First-principles data

| Crystal | Symmetry | Method | Remark | Result |
|---|---|---|---|---|
| HgWO4 | I4_1/a, No. 88 | LDA | - | directionally averaged hole effective mass (harmonic mean) 2.278 m₀ |
| KRb3AuICl2 | Pm, No. 6 | r²SCAN | doubtful | directionally averaged hole effective mass (harmonic mean) 2.305 m₀ |
| Zn6SnO8 | Fm-3m, No. 225 | PBEsol | - | directionally averaged hole effective mass (harmonic mean) 0.811 m₀; Voigt–Reuss–Hill shear modulus 59.22 GPa; isotropic Young's modulus in the Voigt–Reuss–Hill (VRH) scheme 157.3 GPa; elastic constant C11 207.0 GPa; elastic constant C12 125.3 GPa |
| Ga2Al2BP5 | R3m, No. 160 | rev-vdW-DF2 | - | directionally averaged hole effective mass (harmonic mean) 0.279 m₀ |
| Ga8TeSe7 | P3m1, No. 156 | MVS | - | directionally averaged hole effective mass (harmonic mean) 0.354 m₀ |
| CaH4O2BrCl | Imm2, No. 44 | MS1 | doubtful | directionally averaged hole effective mass (harmonic mean) 2.011 m₀ |
| Na2LiSb | F-43m, No. 216 | r²SCAN | - | directionally averaged hole effective mass (harmonic mean) 0.303 m₀ |
| Sr4Se2BrCl3 | Cm | r²SCAN | doubtful | directionally averaged hole effective mass (harmonic mean) 1.076 m₀ |